LAK on r²SCAN geometries predicts that an O atom (bonded to 1 In and 2 Ga; 3.98 Å from the defect) at an O vacancy holding two H (charge 0; as two H on metals; the missing O was bonded to 2 In and 1 Ga; nearest metals Ga at 1.9 Å, Ga at 2.7 Å, In at 2.9 Å, Ga at 3.2 Å and In at 3.3 Å) in amorphous indium gallium oxide with an atomic In:Ga ratio of 1:2 (remark: such values missed their lab check; a learned potential made the glass) has a ¹⁷O quadrupole coupling constant (C_Q) of 5.57 MHz.
HSE06 (partly with r²SCAN force constants) + T-matrix and Boltzmann transport gives O-site As in monoclinic zirconium dioxide in P2<sub>1</sub>/c (threefold-coordinated O site, charge state +5, As relaxed off-site into an interstitial–vacancy-like configuration, free-carrier scattering neglected, directionally averaged) (remark: the same calculation in r2SCAN missed its lab check on dopants that give free carriers; the defect's scattering is probably a little low; the host's anharmonic force constants fit less well than usual) a lattice thermal conductivity κ<sub>L</sub> (300 K, 1e17 defects/cm³) of 10.6 W/(m·K), a lattice thermal conductivity at 300 K for a defect concentration of 1 × 10¹⁸ cm⁻³ of 10.5 W/(m·K), a lattice heat conductivity for 1 × 10¹⁹ defects per cubic centimeter at 300 K of 9.96 W/(m·K), a κ<sub>L</sub> at 300 K with 1 × 10²⁰ defects/cm³ of 7.19 W/(m·K) and a lattice thermal conductivity at 300 K for a defect concentration of 1 × 10²¹ cm⁻³ of 3.38 W/(m·K).
HSE06 on r²SCAN geometries predicts that an O atom (bonded to 2 Ga and 1 Zn; 3.54 Å from the defect) at an O vacancy (charge +2; the missing O was bonded to 3 In; nearest metals In at 2.1 Å, In at 2.2 Å, In at 2.4 Å, Ga at 3.2 Å and In at 3.3 Å) in InGaZnO<sub>4</sub> with an amorphous structure (remark: such values missed their lab check; a learned potential made the glass) has a ¹⁷O quadrupole coupling constant (C_Q) of 5.95 MHz.
r²SCAN + one-dimensional multiphonon theory with HSE06 coupling predicts that Mg on Si's site next to interstitial Li in alpha-quartz SiO2 in P3221 (net spin 2 μB at charge +1 and 1 μB at charge 0) (remark: the spin is unsure; such values missed their lab check badly, and real capture can be far faster) has a direct nonradiative multiphonon hole capture cross section at T = 300 K, initial charge state 0 of 2.9e-15 cm².
rev-vdW-DF2 predicts that near-surface N out-diffusion in Rh(100) (10.4 at./nm² of adsorbed N (6 per simulation cell), weakest-bound atom migrating from the deeper (2.15–4.3 Å) to the shallower (≤ 2.15 Å) subsurface region, most stable site in each, others as surface spectators) (remark: not checked against measurements; a whole plane shifted sideways, so it may depend on the slab's size) has an overall ΔE‡ (no ZPE correction) of 0.72 eV, a shift in activation energy due to zero-point vibrations of -0.01 eV and an attempt frequency at 300 °C of 6.7e+12 s⁻¹.
r²SCAN on HSE06 geometries predicts that Ba on Hf's site next to a vacancy of O in monoclinic HfO2 in P21/c (charge +1, spin 1/2, on the O site with 3 Hf at a mean 2.08 Å, about C1 symmetry, nucleus: Hf with 7 O at 2.05 to 2.26 Å, 2.25 Å from the atom with the most spin) (remark: this charge is never the stable one) has an atomic spin population (Voronoi partitioning) of -0.007 electrons.
RPBE//rev-vdW-DF2 gives NH<sub>2</sub> on (211)-oriented iridium with a preadsorbed MeCp density of 1.6 × 10¹⁴ cm⁻² (1.82 nm² surface supercell) (remark: the same calculation in rev-vdW-DF2 missed its lab check on clean surfaces; the clean surface's cell may differ in width) a change in adsorbate binding energy from the clean surface (positive = weakened, negative = strengthened) of 0.21 eV.
r2SCAN predicts that an interface-near V_Ge in pseudomorphically strained Ge on Si(001) (depth 8.0 Å in Ge (interface 1), site coordinated by 4 Ge) (remark: one site in one model; shallow levels aren't counted) has an energetically favored charge state with E<sub>F</sub> at the VBM of germanium of -1 e and a stable charge state at the Ge CBM of -2 e.
r²SCAN+rVV10 gives the reaction Ge-Se + NH3 → Ge-NH2 + H-Se of one molecule with one Ge-Se bond in amorphous-phase GeSe (at a typical bond of length 2.4 Å, where the Ge under attack has 2 Se and 2 Ge neighbors and the departing Se has 2 Ge, at 94° to the bond) (remark: this method missed its lab check on reaction energies; a learned potential made the glass; other bonds change too) an energy of reaction from the separated gas molecule and glass, negative when energetically favored of 1.23 eV.
PBEsol on r²SCAN geometries predicts that an interstitial Ta solute atom in hydrogenated amorphous silicon carbonitride SiCN:H (39% H) (averaged over cells with only the lowest-energy site of each counted) (remark: not checked against measurements; the glass is a bond-switching model; this method may prefer other sites) has an E(2+/+) - E<sub>VBM</sub> of 0.12 eV and an E(+/0) - E<sub>VBM</sub> of 1.89 eV.
r²SCAN on HSE06 geometries gives a complex of Zn-site Na and Zn-site Ag in zinc oxide (charge -1, spin 1/2, about Cs symmetry, nucleus: O with 3 Zn at 1.94 to 1.95 Å and 1 Ag at 2.26 Å, 2.26 Å from the atom with the most spin, mean of 2 alike) (remark: sensitive to the k-mesh; in a test radical the isotropic part was over 25% off the all-electron value) a ¹⁷O A<sub>iso</sub> of -24.7 MHz and a ¹⁷O dipolar hyperfine coupling T (A∥ = a<sub>iso</sub> + 2T) of -15.4 MHz.
HSE06 on r²SCAN geometries predicts that an O atom (of a hydroxyl; neighbours Zn at 1.98 Å (which has 4 O), Zn at 2.07 Å (5 O), Zn at 2.40 Å (5 O); H at 0.977 Å; 0.98 Å from the defect) at interstitial H (charge +1; as a hydroxyl; nearest metals Zn at 2.4 Å, Zn at 2.5 Å, Zn at 2.6 Å, Zn at 2.8 Å and Zn at 2.8 Å) in amorphous gallium zinc oxide with an atomic Ga:Zn ratio of 1:5 (remark: such values missed their lab check; a learned potential made the glass; the sign means little, as η is near 1) has a ¹⁷O quadrupole coupling constant (C_Q) of 5.33 MHz and an electric-field-gradient (EFG) asymmetry η of 0.97.